{"formula": "tetragonal ordered Rb0.5K1.5S", "sg": "P-4m2, tetragonal", "xc": "HSE06 hybrid DFT", "net spin moment [μ_B/atom]": 0.0}
{"formula": "orthorhombic ZrPb3F10", "sg": "Cmcm, orthorhombic", "xc": "PBE0", "net spin moment [μ_B/atom]": 0.0}
{"formula": "orthorhombic Ti2BiKO6", "sg": "Amm2, orthorhombic", "xc": "r2SCAN+rVV10", "net spin moment [μ_B/atom]": 0.0}
{"formula": "orthorhombic MnRb2Se2", "sg": "Ibam, orthorhombic", "xc": "r2SCAN+rVV10", "net spin moment [μ_B/atom]": 0.0}
{"formula": "orthorhombic CoScLu2C4", "sg": "Immm, orthorhombic", "xc": "r2SCAN meta-GGA", "net spin moment [μ_B/atom]": 0.0}
{"formula": "rhombohedral SnCo2Fe2Ti3", "sg": "R-3m, rhombohedral", "xc": "DFT (PBEsol)", "net spin moment [μ_B/atom]": 0.2}
{"formula": "Na2Te", "sg": "Fm-3m", "xc": "r2SCANh", "net spin moment [μ_B/atom]": 0.0}
{"formula": "monoclinic AuAgTe", "sg": "Pc, monoclinic", "xc": "r2SCAN+rVV10", "net spin moment [μ_B/atom]": 0.0}